Q: What does r2SCAN+rVV10 give for HfCl4 adsorbed on a full inhibitor layer of 3-hexyne (bound by hexyne + H* → C6H11*; 2.7 per nm²), less one molecule per cell, on amorphous WO3 with 4.1 OH per nm² (a model of tungsten's native oxide) (1.46 nm² cell) (remark: not checked against measurements; one patch of a glass that a learned potential made; the adsorbed precursor has a lower state, perhaps behind a barrier)?
A: The non-dissociative adsorption energy (negative if bound) is -1.03 eV.

Q: What does r2SCAN+rVV10 give for the reaction CCTBA → C12H9Co2O6* + H* (by C-H scission; CCTBA = dicobalt hexacarbonyl tert-butylacetylene) at a full inhibitor layer of aniline (bound by aniline → C6H6N* + ½ H2; 1.9 per nm²), less one molecule per cell, on clean Ru(0001) surface (1.57 nm² of surface per supercell) (remark: not checked against measurements)?
A: The energy of the transition state with respect to the separated reactants is -7.43 eV, the surface reaction barrier starting from the adsorbed state is 0.11 eV, the change in transition-state energy due to the inhibitor (inhibited − uninhibited, most favorable site on each) is -0.40 eV and the ΔE_rxn (separated reactants → adsorbed products) is -8.15 eV.